DFT results

## h-boron nitride, oxygen substituting for nitrogen adjacent to oxygen substituting for nitrogen, at the measured lattice, charge -1, spin 1/2, about C1 symmetry, nucleus: B with 3 N at 1.44 to 1.45 Å, 2.3 Å from the atom with the most spin
PBEsol on HSE06 geometries results
¹¹B isotropic HFCC: 6.35 MHz
¹¹B anisotropic hyperfine constant b (A∥ = a + 2b): 1.65 MHz
e²qQ/h for ¹¹B: 3.43 MHz
Voronoi atomic spin population ρ: 0.025 electrons